r2SCAN+rVV10 run on F4̄3m InAs (110)/F4̄3m CdSe (110) finished: work of interfacial separation = 1.13 J m⁻², shortest interatomic distance across the interface = 2.60 Å, interface dipole = -0.220 eV
r2SCAN+rVV10 run on P3̄m1 PtSe₂ (0001)/P6₃/mmc Ta₃AlC₂ (0001) finished: work of interfacial separation = 2.39 J m⁻², shortest interatomic distance across the interface = 2.53 Å, contact potential difference Φ(PtSe₂) − Φ(Ta₃AlC₂) = -0.0889 eV
r2SCAN+rVV10 run on Pnma Sr₃SiO (100)/Fd3̄m Ge (110) finished: work of interfacial separation = 1.79 J m⁻², shortest interatomic distance across the interface = 2.30 Å, interface dipole = -2.57 eV
dielectric-dependent PBE0 run on 4H-SiC/a-Ta₀.₈Si₀.₂O₂.₀₆N₀.₂₃ interface (remark: a learned potential made the glass) finished: computed E_g of the dielectric = 5.19 eV
r2SCAN+rVV10 run on Fm3̄m K₂Te (111)/Fm3̄m CaF₂ (111) finished: work of interfacial separation = 0.206 J m⁻², shortest interatomic distance across the interface = 2.58 Å, interface dipole = -0.383 eV
r2SCAN+rVV10 run on P4₂/mnm MgF₂ (110)/4H SiC (101̄0) finished: work of interfacial separation = 0.712 J m⁻², shortest interatomic distance across the interface = 1.72 Å, interface dipole = -0.757 eV
r2SCAN+rVV10 run on Fm-3m ThSe(100) on F-43m CdS(110), fit 2 finished: shortest interatomic distance across the interface = 2.72 Å, interface dipole = -2.14 eV
r2SCAN+rVV10 run on P4/mmm Sr₂Nb₅O₉ (001)/P3₁21 Te (101̄0) finished: shortest interatomic distance across the interface = 3.08 Å, interface dipole = -3.15 eV
r2SCAN+rVV10 run on C2/m Ga₂O₃ (100)/Fm3̄m GeTe (100) finished: work of interfacial separation = 0.457 J m⁻², shortest interatomic distance across the interface = 3.16 Å, interface dipole = 0.650 eV
r2SCAN+rVV10 with HSE06 band edges run on Pm3̄m RuAl (100)/P6̄m2 InSe (0001) contact (remark: this method failed a lab check: a barrier's change between two metals on one substrate) finished: n-SBH = 0.547 eV, p-SBH = 0.555 eV
r2SCAN+rVV10 with HSE06 band edges run on R3̄m CsICl₂ (011̄2)/I4̄2d CuGaSe₂ (101) heterointerface finished: barrier height for holes going from CsICl₂ to CuGaSe₂ = -0.953 eV, barrier height for electrons going from CuGaSe₂ to CsICl₂ = 0.889 eV
HSE06 with spin–orbit coupling run on In0.125Ga0.875As/In0.1875Ga0.8125As on GaAs(001) finished: barrier height for electrons going from In₀.₁₂₅Ga₀.₈₇₅As to In₀.₁₈₇₅Ga₀.₈₁₂₅As = -0.0411 eV, barrier height for holes going from In₀.₁₂₅Ga₀.₈₇₅As to In₀.₁₈₇₅Ga₀.₈₁₂₅As = -0.0137 eV, computed energy gap of In₀.₁₂₅Ga₀.₈₇₅As = 1.09 eV, computed energy gap of In₀.₁₈₇₅Ga₀.₈₁₂₅As = 1.03 eV